gas-phase reaction Zr(N(CH3)2)3Cp → Zr(N(CH3)2)2(CH3N)Cp + CH3
functional: rev-vdW-DF2//PBE0-D3(BJ)
remark: not checked against measurements
molar reaction enthalpy at 298 K: 316.5 kJ/mol

gas-phase reaction SiCl3(CH2CH2CH3) + SiH3OSiOSiH3 → SiCl(OSiH3)2(SiCl2(CH2CH2CH3)), second reactant: a molecular model of a twofold Si, which is a silylene; surface modeled: silica
functional: PBE0-D3(BJ)//ωB97X-D3(BJ)
remark: not checked against measurements
ΔH of reaction at 298 K: -162.2 kJ/mol

reaction of IrH(CO)4 with Si2H6 to form Ir(SiH3)(CO)4 and SiH4 in the gas phase
functional: CCSD(T)//ωB97X-D3(BJ)
remark: not checked against measurements
ΔH of reaction at 298 K: -40.0 kJ/mol

gas-phase reaction CH3N(CH3)CH2CHNCH3 → HN(CH3)2 + CH3NCCH2
functional: RPBE//PBE0-D3(BJ)
remark: not checked against measurements
molar reaction enthalpy at 298 K: 47.8 kJ/mol

gas-phase reaction SiH3Br → SiH2Br + H
functional: ωB97M-V//PBE0-D3(BJ)
remark: not checked against measurements
molar reaction enthalpy at 298 K: 382.6 kJ/mol

gas-phase reaction Al(CH3CH(CH2)CH3)2(hfac) → Al(CH3CH(CH2)CH3)(hfac)(CH3) + CH3CHCH2, hfac: hexafluoroacetylacetonate
functional: r2SCAN+rVV10//PBE0-D3(BJ)
remark: not checked against measurements
molar reaction enthalpy at 298 K: 80.5 kJ/mol

gas-phase reaction TaCl4(NEtMe) → TaCl4(NHMe) + C2H4
functional: ωB97M-V//PBE0-D3(BJ)
remark: not checked against measurements
enthalpy change of the reaction at 298 K: 84.1 kJ/mol
reaction free energy at 298 K and 1 bar: 34 kJ/mol
reaction free energy at 500 K and 1 bar: -1 kJ/mol
reaction free energy at 700 K and 1 bar: -35 kJ/mol

gas-phase reaction BHF2 → BF2 + H
functional: ωB97M-V//PBE0-D3(BJ)
remark: not checked against measurements
molar reaction enthalpy at 298 K: 458.3 kJ/mol

gas-phase reaction Mg(OEt)2 → Mg(OH)(OEt) + C2H4
functional: CCSD(T)//PBE0-D3(BJ)
remark: not checked against measurements
enthalpy change of the reaction at 298 K: 48.2 kJ/mol

the gas-phase reaction iPr-dad → CH3CH(CH3)NCHCHN + CH3CHCH3, iPr-dad: 1,4-diisopropyl-1,4-diazabutadiene
functional: CCSD(T)//PBE0-D3(BJ)
remark: not checked against measurements
molar reaction enthalpy at 298 K: 323.4 kJ/mol

gas-phase reaction La(OiPr)3 → La(OH)(OiPr)2 + propene
functional: PBE0-D3(BJ)
remark: not checked against measurements
enthalpy change of the reaction at 298 K: 75.8 kJ/mol
ΔS_rxn at 298 K and 1 bar: 183 J/(mol K)

gas-phase reaction CH3OH → HCHO + H2
functional: CCSD(T)//PBE0-D3(BJ)
remark: not checked against measurements
molar reaction enthalpy at 298 K: 91.3 kJ/mol

reaction of MoF5 with Si2H6 to form Mo(SiH3)F4 and SiH3F in the gas phase
functional: ωB97M-V//ωB97X-D3(BJ)
remark: not checked against measurements
ΔH of reaction at 298 K: -67.3 kJ/mol
free enthalpy of reaction Δ_rG at 100 °C and 1 bar: -70.7 kJ/mol
free enthalpy of reaction Δ_rG at 200 °C and 1 bar: -71.4 kJ/mol
free enthalpy of reaction Δ_rG at 300 °C and 1 bar: -71.9 kJ/mol
free enthalpy of reaction Δ_rG at 400 °C and 1 bar: -72.4 kJ/mol

gas-phase reaction Al(C2H5)3 → Al(C2H5)2 + C2H5
functional: PBE0-D3(BJ)
remark: not checked against measurements
molar reaction enthalpy at 298 K: 302.3 kJ/mol
ΔS_rxn (298 K, 1 bar): 187 J/(mol K)

the gas-phase reaction Si(CH3)3(OC(CF3)(CHC(CF3)(O))) → Si(CH3)3(OC(CF3)(CHCO)) + CF3
functional: ωB97M(2)//PBE0-D3(BJ)
remark: not checked against measurements
molar reaction enthalpy at 298 K: 349.4 kJ/mol

the gas-phase ligand exchange MoOCl4 + SiH2I2 → MoOCl3I + SiH2ClI
functional: ωB97M-V//ωB97X-D3(BJ)
remark: not checked against measurements
ΔH of reaction at 298 K: -13.8 kJ/mol
free enthalpy of reaction Δ_rG at 100 °C and 1 bar: -20.9 kJ/mol
free enthalpy of reaction Δ_rG at 200 °C and 1 bar: -22.8 kJ/mol
free enthalpy of reaction Δ_rG at 300 °C and 1 bar: -24.6 kJ/mol
free enthalpy of reaction Δ_rG at 400 °C and 1 bar: -26.4 kJ/mol

gas-phase ligand exchange between MoOF4 and SiH(CH3)3 to form MoH(O)F3 and SiF(CH3)3
functional: ωB97M-V//ωB97X-D3(BJ)
remark: not checked against measurements
ΔH of reaction at 298 K: -48.1 kJ/mol
free enthalpy of reaction Δ_rG at 100 °C and 1 bar: -54.2 kJ/mol
free enthalpy of reaction Δ_rG at 200 °C and 1 bar: -55.9 kJ/mol
free enthalpy of reaction Δ_rG at 300 °C and 1 bar: -57.7 kJ/mol
free enthalpy of reaction Δ_rG at 400 °C and 1 bar: -59.5 kJ/mol

gas-phase reaction SiH2I2 + NH3 → SiHI2(NH2) + H2
functional: r2SCAN-D4//PBE0-D3(BJ)
enthalpy change of the reaction at 298 K: -54.4 kJ/mol

gas-phase oxidative addition CoCp(CO) + SiH2Cl2 → Co(SiH2Cl)CpCl(CO)
functional: r2SCAN-D4//ωB97X-D3(BJ)
remark: the same calculation in ωB97M-V missed its lab check on transition metals' reaction enthalpies
ΔH of reaction at 298 K: -80.5 kJ/mol

gas-phase reaction HfF4 → HfF3 + F
functional: r2SCAN+rVV10//PBE0-D3(BJ)
remark: not checked against measurements
molar reaction enthalpy at 298 K: 664.5 kJ/mol

gas-phase reaction vtms → Si(CH2)(CH3)2 + C2H4, vtms: vinyltrimethylsilane, SiC5H12
functional: ωB97M-V//PBE0-D3(BJ)
remark: not checked against measurements
molar reaction enthalpy at 298 K: 221.0 kJ/mol

the gas-phase reaction Nb(OiPr)5 + NH3 → Nb(NH2)(OiPr)4 + iPrOH
functional: ωB97M(2)//PBE0-D3(BJ)
remark: not checked against measurements
enthalpy change of the reaction at 298 K: 53.9 kJ/mol

gas-phase reaction CH3NC(CH3)NCH2 → CH3CNCH3 + CH2N
functional: PBE0-D3(BJ)
remark: not checked against measurements
molar reaction enthalpy at 298 K: 306.3 kJ/mol
ΔS_rxn (298 K, 1 bar): 177 J/(mol K)

gas-phase oxidative addition Rh(C2H4)Cp + SiH2Cl2 → RhH(SiHCl2)(C2H4)Cp
functional: PW6B95-D3(BJ)//ωB97X-D3(BJ)
remark: the same calculation in ωB97M-V missed its lab check on transition metals' reaction enthalpies
ΔH of reaction at 298 K: -192.2 kJ/mol

gas-phase reaction Y(NEtMe)3 → YH(NEtMe)2 + MeN=CHMe
functional: r2SCAN-D4//PBE0-D3(BJ)
remark: not checked against measurements
enthalpy change of the reaction at 298 K: 178.7 kJ/mol

gas-phase reaction Rh(acnac)3 + H2 → RhH(acnac)2 + Hacnac, acnac: 4-methylamino-3-penten-2-onato
functional: ωB97M-V//PBE0-D3(BJ)
remark: not checked against measurements
enthalpy change of the reaction at 298 K: 64.4 kJ/mol
reaction free energy at 298 K and 1 bar: 30 kJ/mol
reaction free energy at 500 K and 1 bar: 7 kJ/mol
reaction free energy at 700 K and 1 bar: -14 kJ/mol

gas-phase reaction WO2Br → WOBr + O
functional: optB88-vdW//PBE0-D3(BJ)
remark: not checked against measurements
molar reaction enthalpy at 298 K: 734.1 kJ/mol

gas-phase reaction InMe2(NHMe) → InHMe2 + HN=CH2
functional: r2SCAN-D4//PBE0-D3(BJ)
remark: not checked against measurements
enthalpy change of the reaction at 298 K: 131.1 kJ/mol

gas-phase reaction Al(N(CH3)2)2(MeCp) → Al(N(CH3)2)(MeCp) + N(CH3)2
functional: r2SCAN-D4//PBE0-D3(BJ)
remark: not checked against measurements
molar reaction enthalpy at 298 K: 321.5 kJ/mol

the gas-phase reaction ZnH2 + NH3 → ZnH(NH2) + H2
functional: ωB97M(2)//PBE0-D3(BJ)
remark: not checked against measurements
enthalpy change of the reaction at 298 K: -13.1 kJ/mol

the gas-phase reaction Al(CH3CH(CH2)CH3)2(Me-amd) → Al(CH3NC(CH2)NCH3)(CH3CH(CH2)CH3) + CH3CH(CH3)CH3, Me-amd: N,N'-dimethylacetamidinate
functional: rev-vdW-DF2//PBE0-D3(BJ)
remark: not checked against measurements
molar reaction enthalpy at 298 K: 121.2 kJ/mol

gas-phase reaction MoH2Cp2 → MoHCp2 + H
functional: r2SCAN+rVV10//PBE0-D3(BJ)
remark: not checked against measurements
molar reaction enthalpy at 298 K: 276.5 kJ/mol